HISS run on interstitial H in amorphous Sn-Zn oxide (Sn:Zn = 1:1) (remark: a learned potential made the glass; not checked against measurements; some of its traps are shallow in r2SCAN, and may ionise in a larger cell) finished: standard deviation among sites of the energy of the hydroxyl form with two neighbouring trapped electrons minus that of the hydride form in the -1 charge state = 0.41 eV
HSE06 (relaxed in HSE06) run on interstitial H in amorphous In-Ga-Sn oxide (In:Ga:Sn = 1:1:1) (remark: a learned potential made the glass; not checked against measurements; some of its traps are shallow in r2SCAN, and may ionise in a larger cell) finished: standard deviation among sites of the energy of the hydroxyl form with two neighbouring trapped electrons minus that of the hydride form in the -1 charge state = 0.22 eV